Simulation summary

According to r²SCAN, Ba3Y2F12 (space group P4/mbm) has a bulk modulus of 61 GPa.
According to r2SCAN+rVV10, the rubidium thulium zirconium selenide RbTmZrSe4 (space group P-1, no. 2) has a bulk modulus of 30 GPa.
At the r²SCAN level, the ruthenium osmium aluminum silicide RuOs3Al4Si2 (space group Amm2, no. 38) shows a bulk modulus of 232 GPa.
At the r2SCAN+rVV10 level, Sc2TeSe (space group R3m) shows a bulk modulus of 81 GPa.
At the r²SCAN level, La2HfZrTa2O12 (space group Pc, no. 7) shows a bulk modulus of 170 GPa.
According to r²SCAN, the tantalum nickel ruthenium carbide Ta4NiRuC (space group F-43m, no. 216) has a bulk modulus of 257 GPa.
According to r²SCAN, KCa2Ni2Ru4P6 (space group I4/mmm, no. 139) has a bulk modulus of 84 GPa.
According to r²SCAN, VWMnFe3Al2 (space group R3m, no. 160) has a bulk modulus of 251 GPa.
At the r²SCAN level, Mo2Pd intermetallic (space group C2/m, no. 12) shows a bulk modulus of 235 GPa.
According to r²SCAN, the rubidium potassium indium oxide RbK2In3O6 (space group P-3m1, no. 164) has a bulk modulus of 100 GPa.
At the r²SCAN level, the strontium niobium oxide SrNbO3 (space group Cmcm, no. 63) shows a bulk modulus of 164 GPa.
According to r2SCAN+rVV10, KSr2YPtZn3 (space group P3m1, no. 156) has a bulk modulus of 22 GPa.
According to r²SCAN, the tin arsenide Sn5As6 (space group P-3m1, no. 164) has a bulk modulus of 30 GPa.
At the r2SCAN+rVV10 level, Ag2CdGeTe4 (space group I-4) shows a bulk modulus of 46 GPa.
According to r2SCAN+rVV10, ordered Mg0.5Hg0.5S (space group I-42d, no. 122) has a bulk modulus of 61 GPa.
At the r²SCAN level, Fe4CoAs3Se (space group Cm, no. 8) shows a bulk modulus of 77 GPa.
At the PBEsol level, VBO4 (space group I-4, no. 82) shows a bulk modulus of 17 GPa.
According to r2SCAN+rVV10, the lanthanum tantalum carbide LaTaC2 (space group R-3m, no. 166) has a bulk modulus of 192 GPa.
According to r²SCAN, TiGeSi (space group Fdd2) has a bulk modulus of 135 GPa.
According to r2SCAN+rVV10, ThTe2 (space group P-62m) has a bulk modulus of 71 GPa.
According to r²SCAN, the potassium ruthenium oxide KRuO3 (space group Pm-3m, no. 221) has a bulk modulus of 188 GPa.
At the r²SCAN level, Li3La8CuNb4O24 (space group P-1) shows a bulk modulus of 111 GPa.
At the r²SCAN level, the silver ruthenium oxide Ag8Ru8O27 (space group C222, no. 21) shows a bulk modulus of 147 GPa.
At the r²SCAN level, CuZr2N2S2 (space group R3m) shows a bulk modulus of 130 GPa.
According to r²SCAN, Ta7MoN8 (space group P-6m2) has a bulk modulus of 361 GPa.
According to r2SCAN+rVV10, ordered Ba0.5Ca0.5Te (space group R-3m, no. 166) has a bulk modulus of 37 GPa.
At the r²SCAN level, CrFe2 intermetallic (space group P-3m1, no. 164) shows a bulk modulus of 191 GPa.
At the r2SCAN+D4 level, AlTiTe3Cl (space group P2/m, no. 10) shows a bulk modulus of 18 GPa.
According to r2SCAN+rVV10, C3H10PO3N (space group P21, no. 4) has a bulk modulus of 18 GPa.
At the r²SCAN level, GaO (space group Pbca) shows a bulk modulus of 82 GPa.
At the r²SCAN level, MnGeO4 (space group Cmmm, no. 65) shows a bulk modulus of 254 GPa.
According to r²SCAN, Li2In2W3TeO16 (space group P2, no. 3) has a bulk modulus of 120 GPa.